First-principles data

Crystal  Space group  System  Theory  Remark  Defect formation energy [eV]
Cd5ZnS5Te  No. 8  neutral H interstitial, 36-atom cell, from the pure elements  DFT-r2SCAN  doubtful  2.0
Hf5Bi4  No. 87  neutral Bi interstitial, 27-atom cell, Bi-rich  DFT-PBEsol  -  2.6
SnBiSbTe4  -  neutral Sn-on-Sb antisite in a sheet, 28-atom cell, from the pure elements  DFT-PBEsol  -  0.0
TaTe3  No. 11  neutral vacancy on the Te sublattice (site 5 of 6), 32-atom cell, Ta-rich  PET-OMat-S+D3(BJ) (machine-learned potential)  -  1.9